1. HfZrO4 [P21], Ce on Hf's site, an ordered alloy: DD-RSH-CAM (remark: this charge state isn't settled) nearest-neighbour Ce–O distance, charge state -1 2.20 Å, Δr(Ce) from the lattice site, q = -1 0.13 Å, nearest-neighbour Ce–O distance, charge state -3 2.25 Å, Δr(Ce) from the lattice site, q = -3 0.25 Å
2. wurtzite AlN, defect pair of zinc on the aluminum site and germanium on the aluminum site, charge -1, spin 1/2, about C1 symmetry, nucleus: Al with 4 N at 1.89 to 1.90 Å, 5.21 Å from the atom with the most spin: HSE06 hybrid DFT (remark: this charge is never the stable one; the isotropic part lacks core polarization) ²⁷Al Fermi contact coupling A_iso 13.3 MHz, ²⁷Al anisotropic hyperfine constant b (A∥ = a + 2b) 0.48 MHz